## trigonal Cs3RbK2As2 [P3m1]
OFR2 results
remark: doubtful: it includes the strain energy of another functional's geometry
ΔE_f: -0.37 eV atom⁻¹

## orthorhombic Li4SiGeTe6 [Pmm2], m/n superlattice, m = 1, n = 1
TM results
remark: doubtful: it includes the strain energy of another functional's geometry
ΔE_f: -0.50 eV atom⁻¹

## BaCo3Pb2 [P6/mmm]
PBEsol results
ΔE_f: 0.33 eV atom⁻¹

## triclinic SrCaMo2O8 [P-1], m/n superlattice, m = 2, n = 2
PBEsol results
ΔE_f: -2.59 eV atom⁻¹